Calculated properties

| Crystal | Space group | Functional | Formation energy [eV atom⁻¹] |
|---|---|---|---|
| Sr5Ge2N6 | C2/c | DFT (r2SCAN) | -0.8 |
| Sr4V4O11 | Pm | hybrid DFT (HSE06) | -2.8 |
| Sr24FeIr7O48 | P-1 | DFT (r2SCAN) | -2.3 |
| CdGaON | Pna21 | r2SCAN+rVV10 | -0.9 |